First-principles data

compound; case; functional; remark; result
bare (010) facet of the β polymorph of Ga₂O₃; ordered monolayer of the thiol C10H5F17S (R-SH → RS* + H*, R = 1H,1H,2H,2H-perfluorodecyl, H* on a surface anion), 1.46 molecules/nm², 1 per cell; BEEF-vdW on rev-vdW-DF2 geometries; "this kind of calculation missed its lab check; such changes were mostly too negative"; ΔΦ (vacuum level shift, no band bending) -0.91 eV
bare WC(0001), ending in W; ordered monolayer of the amine C18H39N (R-NH2 → RNH2*, R = octadecyl), 3.9 molecules per nm², 2 per cell; rev-vdW-DF2; "this kind of calculation missed its lab check; such changes were mostly too negative"; work function shift ΔΦ on coating -2.54 eV
Au(111) (clean surface); ordered monolayer of C6H6O (R-OH → RO* + ½ H2, R = phenyl), 4.58 molecules/nm², 2 per cell; optB88-vdW on rev-vdW-DF2 geometries; "this kind of calculation missed its lab check; such changes were mostly too negative; noisy by about 0.05 eV; without the herringbone reconstruction"; work function shift ΔΦ on coating -0.58 eV
bare tetragonal SrTiO3(001), TiO2-ended; ordered monolayer of the amine C4H11N (R-NH2 → RNH2*, R = butyl), 4.95 molecules/nm², 3 per cell; BEEF-vdW on rev-vdW-DF2 geometries; "this kind of calculation missed its lab check; such changes were mostly too negative"; ΔΦ (vacuum level shift, no band bending) -2.85 eV
Mo(110) (clean surface); ordered monolayer of C6H6O (R-OH → RO* + ½ H2, R = phenyl), 4.09 molecules/nm², 2 per cell; r²SCAN+rVV10 on rev-vdW-DF2 geometries; "this kind of calculation missed its lab check; such changes were mostly too negative; a ring has leant over, and binds through its carbons"; work function shift ΔΦ on coating -1.20 eV
Ni(111) (clean surface); ordered monolayer of the thiol C11H24OS (R-SH → RS* + ½ H2, R = 11-hydroxyundecyl), 5.5 molecules/nm², 2 per cell; BEEF-vdW on rev-vdW-DF2 geometries; "this kind of calculation missed its lab check; such changes were mostly too negative"; work function shift ΔΦ on coating -1.79 eV
Si(111), with one OH on each top Si atom; ordered monolayer of the silanetriol C12H28O3Si (O-H* + R-Si(OH)3 → O-Si(OH)2R* + H2O, R = dodecyl), 3.13 molecules per nm², 2 per cell; r²SCAN+rVV10 on rev-vdW-DF2 geometries; "this kind of calculation missed its lab check; such changes were mostly too negative; the silanes aren't cross-linked"; ΔΦ (vacuum level shift, no band bending) 0.45 eV
hydroxylated rutile SnO2(110), with 4.7 terminal OH and 4.7 bridging OH per nm²; ordered monolayer of the silanetriol C6H8O3Si (O-H* + R-Si(OH)3 → O-Si(OH)2R* + H2O, R = phenyl), 4.66 molecules/nm², 2 per cell; BEEF-vdW on rev-vdW-DF2 geometries; "this kind of calculation missed its lab check; sensitive to the slab's thickness; such changes were mostly too negative; the silanes aren't cross-linked; includes a rearrangement of the surface; may be far off, as the layer closes the slab's gap"; ΔΦ (vacuum level shift, no band bending) -0.57 eV